Simulation summary

## yavapaiite-type BaGeP2O8, (11-2) slab
DFT-r2SCAN results
ionization potential: 7.56 eV

## strontium dialuminate in C2/c, (111) slab
r2SCAN+rVV10 results
ionization potential: 5.78 eV

## chalcopyrite lithium aluminum ditelluride, (110) slab
DFT-r2SCAN results
ionization potential: 5.96 eV

## SnHgCu2Te2S2 in C2, (100) slab
DFT-r2SCAN results
ionization potential: 4.88 eV

## BeLiP in P4/nmm, (001) slab
DFT-r2SCAN results
ionization potential: 3.22 eV

## K3YV2O8 in P-3m1, (0001) surface
DFT-r2SCAN results
ionization potential: 6.41 eV

## BaSc2(SeO3)4 in P-1, (010) surface
DFT-r2SCAN results
ionization potential: 6.38 eV

## spinel cobalt gallate, (100) slab
r2SCAN+U+rVV10 results
ionization potential: 5.81 eV